Compound & Method & Remark & Result \\
\hline
crystalline Ta3ZrN4 on amorphous ZrO2 & r2SCAN & a learned potential made the glass; this method failed its lab check & effective work function 4.242 eV \\
crystalline ZrAlN2 on amorphous ZrO2 with 7 O/nm² between them & r2SCAN & a learned potential made the glass; this method failed its lab check & effective work function 5.331 eV \\
Pb/a-SiO$_2$ stack & r2SCAN & a learned potential made the glass & effective work function 3.818 eV; work function Φ of the detached electrode 3.863 eV; ideal work of separation with unrelaxed surfaces 0.042 J m⁻² \\
largely disordered Sc$_3$Ni/a-HfO$_2$ stack, interfacial oxygen 4.5 nm⁻² & r2SCAN & a learned potential made the glass; this method failed its lab check & effective work function 3.576 eV \\
crystalline MoNi/a-HfO$_2$ stack, interfacial oxygen 4.5 nm⁻² & r2SCAN & a learned potential made the glass; this method failed its lab check & effective work function 4.631 eV \\
Ag$_3$Sb/a-Al$_2$O$_3$ stack & r2SCAN & a learned potential made the glass; this method failed a lab check: effective work function on HfO₂ & effective work function 4.450 eV \\
crystalline Hf/a-ZrO$_2$ stack, interfacial oxygen 7 nm⁻² & r2SCAN & a learned potential made the glass; this method failed its lab check & effective work function 3.388 eV \\
crystalline Hf$_3$NbC$_4$/a-ZrO$_2$ stack & r2SCAN & a learned potential made the glass; this method failed its lab check & effective work function 3.913 eV \\
crystalline Re$_3$Mo/a-HfO$_2$ stack, interfacial oxygen 7 nm⁻² & r2SCAN & a learned potential made the glass; this method failed its lab check & effective work function 4.749 eV \\
crystalline W$_3$Lu/a-HfO$_2$ stack, interfacial oxygen 7 nm⁻² & r2SCAN & a learned potential made the glass; this method failed its lab check & effective work function 3.732 eV \\
PtTa/a-HfSiO$_4$ stack & r2SCAN & a learned potential made the glass; this method failed a lab check: effective work function on HfO₂ & effective work function 4.504 eV \\
crystalline NbYC$_2$/a-HfO$_2$ stack & r2SCAN & a learned potential made the glass; this method failed its lab check & effective work function 3.518 eV \\
ScTi/a-ZrO$_2$ stack & r2SCAN & a learned potential made the glass; this method failed a lab check: effective work function on HfO₂ & effective work function 3.655 eV \\
RhSc/a-HfO$_2$ stack & r2SCAN & a learned potential made the glass; this method failed a lab check: effective work function on HfO₂ & effective work function 3.693 eV \\
crystalline Ta$_3$WC$_4$/a-HfSiO$_4$ stack & r2SCAN & a learned potential made the glass; this method failed its lab check & effective work function 4.298 eV \\
crystalline NbPt/a-Al$_2$O$_3$ stack, interfacial oxygen 7 nm⁻² & r2SCAN & a learned potential made the glass; this method failed its lab check & effective work function 4.991 eV \\
largely disordered Hf$_3$Au/a-Al$_2$O$_3$ stack, interfacial oxygen 2 nm⁻² & r2SCAN & a learned potential made the glass; this method failed its lab check & effective work function 3.412 eV \\
largely disordered Ca$_3$Lu/a-ZrO$_2$ stack, interfacial oxygen 7 nm⁻² & r2SCAN & a learned potential made the glass; this method failed its lab check & effective work function 3.347 eV \\
largely disordered BeW on amorphous Al2O3 with 7 O/nm² between them & r2SCAN & a learned potential made the glass; this method failed its lab check & effective work function 4.762 eV \\
crystalline HfV on amorphous Al2O3 & r2SCAN & a learned potential made the glass; this method failed its lab check & effective work function 3.621 eV \\
largely disordered NiSr/a-HfO$_2$ stack & r2SCAN & a learned potential made the glass; this method failed its lab check & effective work function 3.323 eV \\
crystalline ZrAlC$_2$/a-HfSiO$_4$ stack, interfacial oxygen 2 nm⁻² & r2SCAN & a learned potential made the glass; this method failed its lab check & effective work function 3.873 eV \\
Y3Tl on amorphous ZrO2 & r2SCAN & a learned potential made the glass; this method failed a lab check: effective work function on HfO₂ & effective work function 3.584 eV \\
crystalline TaWN$_2$/a-ZrO$_2$ stack & r2SCAN & a learned potential made the glass; this method failed its lab check & effective work function 4.454 eV \\
PtRu on amorphous HfSiO4 & r2SCAN & a learned potential made the glass; this method failed a lab check: effective work function on HfO₂ & effective work function 5.153 eV \\
crystalline Zr3TaN4 on amorphous Al2O3 & r2SCAN & a learned potential made the glass; this method failed its lab check & effective work function 4.890 eV \\
largely disordered CuTi on amorphous ZrO2 with 4.5 O/nm² between them & r2SCAN & a learned potential made the glass; this method failed its lab check & effective work function 3.735 eV \\
crystalline Al$_3$Mo/a-HfO$_2$ stack, interfacial oxygen 4.5 nm⁻² & r2SCAN & a learned potential made the glass; this method failed its lab check & effective work function 3.775 eV \\
Nb$_3$Ta/a-Al$_2$O$_3$ stack & r2SCAN & a learned potential made the glass; this method failed a lab check: effective work function on HfO₂ & effective work function 3.980 eV \\
V$_3$W/a-HfO$_2$ stack & r2SCAN & a learned potential made the glass; this method failed a lab check: effective work function on HfO₂ & effective work function 3.695 eV \\
Tc$_3$Zr/a-Al$_2$O$_3$ stack & r2SCAN & a learned potential made the glass; this method failed a lab check: effective work function on HfO₂ & effective work function 4.025 eV \\
Pd$_3$Y/a-HfO$_2$ stack & r2SCAN & a learned potential made the glass; this method failed a lab check: effective work function on HfO₂ & effective work function 3.876 eV \\